First-principles data

formula & symmetry & functional & result \\
\hline
Mg$_{3}$Pd & P6$_{3}$cm, No. 185 & r²SCAN & 4d orbital population per Pd atom (occupied states) 9.7; occupied Pd 4d band center relative to the Fermi level -3.31 eV \\
F$_{6}$FePbTl & P3, No. 143 & r²SCAN+U & 6p orbital population per Pb atom (occupied states) 0.7; occupied Pb 6p band centre relative to the VBM -3.45 eV; 3d orbital population per Fe atom (occupied states) 5.5; occupied Fe 3d band centre relative to the VBM -5.91 eV; 2p orbital population per F atom (occupied states) 5.6; occupied F 2p band centre relative to the VBM -3.02 eV \\
Br$_{4}$InK$_{2}$Rb & P2/m, No. 10 & r²SCAN+rVV10 & 5p orbital population per In atom (occupied states) 0.8; 4p orbital population per Br atom (occupied states) 5.7; occupied Br 4p band centre relative to the VBM -1.81 eV \\
GaNi$_{6}$Sn & P4/mmm, No. 123 & r²SCAN & 5s orbital population per Sn atom (occupied states) 1.5; occupied Sn 5s band center relative to the Fermi level -8.50 eV; 5p orbital population per Sn atom (occupied states) 2.9; occupied Sn 5p band center relative to the Fermi level -4.56 eV \\
Fr$_{4}$Se$_{4}$Ti & I$\bar{4}$2m, No. 121 & r²SCAN+rVV10 & 3d orbital population per Ti atom (occupied states) 2.7; occupied Ti 3d band centre relative to the VBM -1.41 eV; 4p orbital population per Se atom (occupied states) 5.0; occupied Se 4p band centre relative to the VBM -1.06 eV \\
Si$_{2}$SrZn$_{6}$ & P4/mmm, No. 123 & r²SCAN & 3d orbital population per Zn atom (occupied states) 10; occupied Zn 3d band center relative to the Fermi level -8.11 eV; 3p orbital population per Si atom (occupied states) 3.8; occupied Si 3p band center relative to the Fermi level -3.54 eV \\
Cl$_{2}$I$_{4}$NbRb$_{2}$ & C2/m, No. 12 & r²SCAN+rVV10 & 4p orbital population per Rb atom (occupied states) 6.0; occupied Rb 4p band centre relative to the VBM -10.83 eV; 4d orbital population per Nb atom (occupied states) 3.7; 5p orbital population per I atom (occupied states) 5.4; occupied I 5p band centre relative to the VBM -2.10 eV; 3p orbital population per Cl atom (occupied states) 5.4 \\
BiHfSbZr & P$\bar{3}$m1, No. 164 & r²SCAN+rVV10 & 5d orbital population per Hf atom (occupied states) 3.1; occupied Hf 5d band center relative to the Fermi level -2.72 eV; 4d orbital population per Zr atom (occupied states) 3.2; occupied Zr 4d band center relative to the Fermi level -2.50 eV; 6s orbital population per Bi atom (occupied states) 1.6; occupied Bi 6s band center relative to the Fermi level -11.56 eV \\
AcBr$_{6}$CaNa & P$\bar{3}$1c, No. 163 & r²SCAN+rVV10 & 6d orbital population per Ac atom (occupied states) 1.6; 5f orbital population per Ac atom (occupied states) 0.4; occupied Ac 5f band centre relative to the VBM -0.97 eV; 4p orbital population per Br atom (occupied states) 5.5; occupied Br 4p band centre relative to the VBM -1.15 eV \\
ordered Ba$_{0.5}$Ca$_{0.5}$ZnGa & P$\bar{3}$m1, No. 164 & r²SCAN & 4p orbital population per Ga atom (occupied states) 3.4; occupied Ga 4p band center relative to the Fermi level -1.70 eV \\
B$_{3}$H$_{12}$Lu & Fm$\bar{3}$c, No. 226 & r²SCAN & 1s orbital population per H atom (occupied states) 0.9; occupied H 1s band centre relative to the VBM -2.69 eV \\
CaPt3Ga6 & P21/m & r²SCAN & 5d orbital population per Pt atom (occupied states) 9.0; occupied Pt 5d band center relative to the Fermi level -3.91 eV; 4s orbital population per Ga atom (occupied states) 1.1; occupied Ga 4s band center relative to the Fermi level -6.82 eV; 4p orbital population per Ga atom (occupied states) 2.2; occupied Ga 4p band center relative to the Fermi level -3.85 eV \\
C9H14N2O2 & P-1 & r²SCAN+rVV10 & 2p orbital population per N atom (occupied states) 3.9; occupied N 2p band centre relative to the VBM -4.97 eV \\
CoSn4Bi & C2/c & r²SCAN & 3d orbital population per Co atom (occupied states) 8.0; occupied Co 3d band center relative to the Fermi level -1.68 eV; 5s orbital population per Sn atom (occupied states) 1.6; occupied Sn 5s band center relative to the Fermi level -6.73 eV; 5p orbital population per Sn atom (occupied states) 2.4; occupied Sn 5p band center relative to the Fermi level -3.27 eV \\
C4H8Br2O2Zn & P21/c & r²SCAN+rVV10 & 2p orbital population per O atom (occupied states) 4.5; occupied O 2p band centre relative to the VBM -4.50 eV; 4p orbital population per Br atom (occupied states) 5.6; occupied Br 4p band centre relative to the VBM -0.76 eV \\
Rb2NaGaO3 & C2/m & r²SCAN & 4p orbital population per Rb atom (occupied states) 5.9; occupied Rb 4p band centre relative to the VBM -10.07 eV; 4s orbital population per Ga atom (occupied states) 0.6; occupied Ga 4s band centre relative to the VBM -5.44 eV; 4p orbital population per Ga atom (occupied states) 0.8; occupied Ga 4p band centre relative to the VBM -2.21 eV \\
AlAuCaGa & Amm2, No. 38 & r²SCAN & 5d orbital population per Au atom (occupied states) 9.6; occupied Au 5d band center relative to the Fermi level -5.46 eV; 4s orbital population per Ga atom (occupied states) 1.3; occupied Ga 4s band center relative to the Fermi level -6.35 eV; 4p orbital population per Ga atom (occupied states) 2.6; occupied Ga 4p band center relative to the Fermi level -2.84 eV \\
PtC$_{10}$N$_{2}$H$_{8}$Cl$_{2}$F$_{2}$ & P$\bar{1}$, No. 2 & r²SCAN+rVV10 & 2p orbital population per N atom (occupied states) 3.5; occupied N 2p band centre relative to the VBM -6.15 eV; 1s orbital population per H atom (occupied states) 0.7; occupied H 1s band centre relative to the VBM -6.55 eV; 5d orbital population per Pt atom (occupied states) 8.5; occupied Pt 5d band centre relative to the VBM -1.70 eV \\
CoCrFeNi & Pm, No. 6 & r²SCAN & 3d orbital population per Ni atom (occupied states) 8.8; occupied Ni 3d band center relative to the Fermi level -2.31 eV \\
Ba6Pt2HI3 & C2/m & r²SCAN+rVV10 & 5p orbital population per Ba atom (occupied states) 6.0; occupied Ba 5p band center relative to the Fermi level -14.45 eV; 5d orbital population per Pt atom (occupied states) 9.5; occupied Pt 5d band center relative to the Fermi level -3.15 eV; 1s orbital population per H atom (occupied states) 1.6; occupied H 1s band center relative to the Fermi level -4.03 eV \\
Mn$_{4}$O$_{9}$P$_{2}$ & P2$_{1}$/c, No. 14 & r²SCAN+U & 3d orbital population per Mn atom (occupied states) 5.2; occupied Mn 3d band centre relative to the VBM -2.56 eV; 3p orbital population per P atom (occupied states) 1.0; occupied P 3p band centre relative to the VBM -6.77 eV; 2p orbital population per O atom (occupied states) 5.1; occupied O 2p band centre relative to the VBM -4.42 eV \\
AsNiTi & P$\bar{6}$2m, No. 189 & r²SCAN & 3d orbital population per Ti atom (occupied states) 3.1; occupied Ti 3d band center relative to the Fermi level -2.38 eV; 3d orbital population per Ni atom (occupied states) 8.9; occupied Ni 3d band center relative to the Fermi level -2.45 eV; 4s orbital population per As atom (occupied states) 1.5; occupied As 4s band center relative to the Fermi level -12.86 eV \\
Ca2Ni6SiP & R-3m & r²SCAN & 3d orbital population per Ni atom (occupied states) 9.0; occupied Ni 3d band center relative to the Fermi level -1.92 eV; 3p orbital population per Si atom (occupied states) 3.4; occupied Si 3p band center relative to the Fermi level -3.79 eV; 3p orbital population per P atom (occupied states) 4.1; occupied P 3p band center relative to the Fermi level -5.10 eV \\
Rh$_{5}$S$_{8}$Zn & F$\bar{4}$3m, No. 216 & r²SCAN & 3d orbital population per Zn atom (occupied states) 10; occupied Zn 3d band centre relative to the VBM -7.23 eV; 4d orbital population per Rh atom (occupied states) 7.8; occupied Rh 4d band centre relative to the VBM -2.82 eV; 3p orbital population per S atom (occupied states) 4.5; occupied S 3p band centre relative to the VBM -4.08 eV \\
Ba$_{4}$LaNb$_{3}$O$_{12}$ & Fmm2, No. 42 & r²SCAN & 5p orbital population per Ba atom (occupied states) 5.9; occupied Ba 5p band center relative to the Fermi level -14.31 eV; 5d orbital population per La atom (occupied states) 1.3; occupied La 5d band center relative to the Fermi level -5.82 eV; 4f orbital population per La atom (occupied states) 0.3; occupied La 4f band center relative to the Fermi level -4.84 eV \\
Rb3CuO3 & P-1 & r²SCAN & 4p orbital population per Rb atom (occupied states) 5.9; occupied Rb 4p band centre relative to the VBM -10.68 eV; 3d orbital population per Cu atom (occupied states) 9.0; occupied Cu 3d band centre relative to the VBM -2.96 eV; 2p orbital population per O atom (occupied states) 5.2; occupied O 2p band centre relative to the VBM -1.60 eV \\
Mn4CoNi3Ge4 & Pm & r²SCAN & 4s orbital population per Ge atom (occupied states) 1.5; occupied Ge 4s band center relative to the Fermi level -9.83 eV; 4p orbital population per Ge atom (occupied states) 3.4; occupied Ge 4p band center relative to the Fermi level -4.15 eV \\
Pd$_{6}$SnV & P4/mmm, No. 123 & r²SCAN & 5p orbital population per Sn atom (occupied states) 2.4; occupied Sn 5p band center relative to the Fermi level -4.45 eV \\
K3Ir(CN)6 & Pbcn & r²SCAN & 2p orbital population per N atom (occupied states) 3.7; occupied N 2p band centre relative to the VBM -2.02 eV \\
HfZr3Ni2 & P4mm & r²SCAN & 5d orbital population per Hf atom (occupied states) 3.1; occupied Hf 5d band center relative to the Fermi level -1.89 eV; 4d orbital population per Zr atom (occupied states) 3.2; occupied Zr 4d band center relative to the Fermi level -1.73 eV; 3d orbital population per Ni atom (occupied states) 8.8; occupied Ni 3d band center relative to the Fermi level -2.23 eV \\
CuNi$_{3}$Sr$_{3}$ & Cmcm, No. 63 & r²SCAN & 3d orbital population per Ni atom (occupied states) 9.1; occupied Ni 3d band center relative to the Fermi level -1.38 eV; 3d orbital population per Cu atom (occupied states) 9.8; occupied Cu 3d band center relative to the Fermi level -2.78 eV \\
C$_{5}$H$_{3}$N$_{3}$O$_{2}$ & P2$_{1}$/c, No. 14 & r²SCAN+rVV10 & 2p orbital population per N atom (occupied states) 3.5; occupied N 2p band centre relative to the VBM -4.67 eV \\